Computed values

Q: What does DFT-r2SCAN give for skutterudite CeRu4As12?
A: The V/N is 18.2 Å³/atom.

Q: What does DFT-r2SCAN give for Sn3Se4 (space group No. 55)?
A: The V/N is 30.1 Å³/atom.

Task: estimate the HSEsol result for Ga2GeS (space group I-42d).
Answer: enthalpy of formation -0.36 eV/atom

Task: estimate the DFT-r2SCAN result for Cu2In2SiS6 (space group No. 5).
Answer: V/N 21.4 Å³/atom